AlNbO4 (Imm2), +2% biaxial strain in the (001) plane by DFT-PBE → calculated smallest valence-to-conduction band gap at the same k-point 3.753 eV
Hf3 S4 Se2 (P3̄m1, trigonal), +2.25% shear strain between [0001] and [1-100] by rev-vdW-DF2 → strain energy per atom 0.434 meV/atom, shear stress 0.278 GPa
Cu1 N2 Ti1 Tl1 (P4̄m2, tetragonal) by RPBE (remark: doubtful: it includes the strain energy of another functional's geometry) → formation energy -0.16 eV per atom
Cd2 Mn1 Se1 Te2 (Imm2, orthorhombic), -2% biaxial strain in the (001) plane by DFT-PBEsol → calculated band-gap energy 0.24 eV